SevenNet-l3i5 (machine-learned potential) run on tetragonal MnFe5Ni4 [P4mm, no. 99] finished: ΔEf = -0.04 eV atom⁻¹
DFT-r2SCAN run on (001) orthorhombic Zr2MoSi6 surface [C222, no. 21], 20.0 Å thick finished: mean nearest-neighbor separation = 2.575 Å, film thickness (nucleus to nucleus) = 18.07 Å, minimum atomic pair distance r_min = 2.517 Å